tetragonal Li₂Fe₅S₈ [I4̄m2]
functional: r2SCAN
largest atomic moment: 3.36 μB
magnetisation: 0.15 T

rhombohedral K₂BiIO₆ [R3̄]
functional: PBE
net moment: 0.00 μB per atom

ZnSn2Cl6 [R3]
functional: r2SCAN+rVV10
remark: with a line 85% as strong at 144 cm⁻¹
strongest infrared line: 179 cm⁻¹

Cs3La3Sb4 [I-43d]
functional: HSE06
theoretical least direct gap: 1.39 eV